Computed values

crystal	system	functional	largest Cl-Ga-O angle [degrees]
gaseous GaCl3(OH2)⁺	doublet, cation of: aquatrichlorogallium	ωB97X-D3(BJ)	105